Simulation summary

| Crystal | System | Functional | Remark | log10 of the reverse rate constant in s⁻¹ at 300 °C, per site at unit coverages |
|---|---|---|---|---|
| the reaction CH3OH* → CH2OH* + H* on Ru(0001) precovered with 11.8 F per nm² | 1.02 nm² cell | harmonic transition-state theory on RPBE//rev-vdW-DF2 | the layer rearranges into a higher form than its reference, and a lower one may exist; the barrier may be too high, as the path starts above the reactants' lowest state | 12.3 |